Compound	Symmetry	Case	experiment	Method	Remark	Result
Pt3Ag	Cmmm, No. 65	-	-	PBE	-	average DOS within approximately ±0.2 eV of the Fermi level 0.870 states/eV per atom
ScAuSi	P-6m2, No. 187	(0001) biaxial strain, ε = -1%	-	WC	doubtful: the average over energy may be far from the value at the Fermi level itself, and can even change the other way	average DOS within approximately ±0.2 eV of the Fermi level 0.365 states/eV per atom
CaMn2PAs	I4mm	-	-	TPSS	-	average DOS within approximately ±0.2 eV of the Fermi level 0.490 states/eV per atom; DOS spin polarization near EF -22.81 %; maximum local spin moment 1.678 μ_B
Fe6CuNi	P4/mmm	-	-	PBE	-	average DOS within approximately ±0.2 eV of the Fermi level 0.931 states/eV per atom; DOS spin polarization near EF -47.94 %; maximum local spin moment 2.604 μ_B
FePtPdNi	Pmmm, No. 47	+1% axial strain in the [010] direction	-	PBEsol	-	average DOS within approximately ±0.2 eV of the Fermi level 0.858 states/eV per atom; mean Fermi velocity ⟨vF⟩ 3.153 10⁵ m/s; DOS spin polarization near EF -53.92 %; maximum local spin moment 3.097 μ_B; E(ε) − E(0) 0.691 meV atom⁻¹; uniaxial stress σ (positive in tension) 1.815 GPa
Zr3MoN4	P-6m2, No. 187	-	-	PBEsol	-	average DOS within approximately ±0.2 eV of the Fermi level 0.582 states/eV per atom
TaMo	R-3m, No. 166	-	-	PBEsol	-	average DOS within approximately ±0.2 eV of the Fermi level 0.911 states/eV per atom
Ta2WMo2	C2/m, No. 12	(001) biaxial strain, ε = +1.5%	-	LDA	-	average DOS within approximately ±0.2 eV of the Fermi level 0.492 states/eV per atom
SrGeCO	P3m1	-	-	rSCAN	-	average DOS within approximately ±0.2 eV of the Fermi level 0.949 states/eV per atom; mean Fermi velocity ⟨vF⟩ 2.021 10⁵ m/s
Pt2Cu	I4/mcm	-	-	PBE	-	average DOS within approximately ±0.2 eV of the Fermi level 1.063 states/eV per atom
RuCo3Si4	R3, No. 146	+4.5% biaxial strain in (10-10), no Poisson relaxation	-	PBE	-	average DOS within approximately ±0.2 eV of the Fermi level 0.484 states/eV per atom; DOS spin polarization near EF -58.94 %; maximum local spin moment 0.388 μ_B
V2Te3	R-3	-	-	PBE	-	average DOS within approximately ±0.2 eV of the Fermi level 0.994 states/eV per atom; DOS spin polarization near EF 88.35 %; maximum local spin moment 2.050 μ_B
TiWCN	R3m	at 6 GPa	-	r2SCAN	-	average DOS within approximately ±0.2 eV of the Fermi level 0.309 states/eV per atom; mean Fermi velocity ⟨vF⟩ 6.621 10⁵ m/s
HfTaB2	P4/mmm	on the lattice of HfTaC2	-	rev-vdW-DF2	-	average DOS within approximately ±0.2 eV of the Fermi level 0.286 states/eV per atom; mean Fermi velocity ⟨vF⟩ 8.266 10⁵ m/s
Co4GeSi	P-6m2, No. 187	-	-	r2SCAN	-	average DOS within approximately ±0.2 eV of the Fermi level 0.849 states/eV per atom
Ga2Al2N3Sb	Pm	-	-	PBEsol	-	average DOS within approximately ±0.2 eV of the Fermi level 0.166 states/eV per atom
bcc Fe	Im-3m	+4.5% biaxial strain in the (111) plane, other dimensions held	unstrained Fe (α, Im-3m): ordered moment 2.175 μB (for Fe, 300 K, spin moment)	PBEsol	-	average DOS within approximately ±0.2 eV of the Fermi level 0.967 states/eV per atom; mean Fermi velocity ⟨vF⟩ 3.839 10⁵ m/s; maximum local spin moment 2.266 μ_B; average of the two in-plane principal stresses (tension taken as positive) 17.46 GPa
InBSb2	P3m1, No. 156	-	-	PBE	-	average DOS within approximately ±0.2 eV of the Fermi level 0.254 states/eV per atom; mean Fermi velocity ⟨vF⟩ 4.766 10⁵ m/s
YVS6	-	2D form, biaxially strained in plane by +2.4%	-	LDA	doubtful: the average over energy may be far from the value at the Fermi level itself, and can even change the other way	average DOS within approximately ±0.2 eV of the Fermi level 0.373 states/eV per atom
WReS4	-	2D form	-	MS2	-	average DOS within approximately ±0.2 eV of the Fermi level 0.463 states/eV per atom
Li2AgVO4	P-6m2, No. 187	-	-	PBEsol	-	average DOS within approximately ±0.2 eV of the Fermi level 0.195 states/eV per atom
RuCoNi2Al4	R-3m, No. 166	(0001) biaxial strain, ε = +0.8%	-	PBE	-	average DOS within approximately ±0.2 eV of the Fermi level 0.469 states/eV per atom; DOS spin polarization near EF 10.81 %; maximum local spin moment 0.775 μ_B; E(ε) − E(0) 1.684 meV atom⁻¹; average of the two in-plane principal stresses (tension taken as positive) 2.863 GPa
η2-AlCu	C2/m, No. 12	(001) biaxial strain, ε = +1%	-	r2SCAN	-	average DOS within approximately ±0.2 eV of the Fermi level 0.192 states/eV per atom; E(ε) − E(0) 1.814 meV atom⁻¹; average of the two in-plane principal stresses (tension taken as positive) 2.274 GPa
Sn4Ge3	C2/m, No. 12	-	-	PBE	-	average DOS within approximately ±0.2 eV of the Fermi level 0.477 states/eV per atom